Calculated properties

Formula, Symmetry, System, Theory, Remark, Result
Cs4CuK2O8Si2, "P42/mnm, No. 136", temperature: 300 K, DFT (r2SCAN), -, cubic forces at classical thermal displacements percent of harmonic 18; four phonon percent of heat carrying phonons scattering 12; tunnelling percent of conductivity 26
CaO12Pd3Ti4, "Im-3, No. 204", p-type carriers, HSE06+SOC, "The holes are so heavy that they may hop rather than move in bands, which the calculation assumes", Seebeck coefficient at 300 K (doping 1e+18 per cm³) 754 μV/K; Seebeck coefficient at 300 K (doping 1e+19 per cm³) 556 μV/K; Seebeck coefficient at 300 K (doping 1e+20 per cm³) 358 μV/K; Seebeck coefficient at 300 K (doping 1e+21 per cm³) 163 μV/K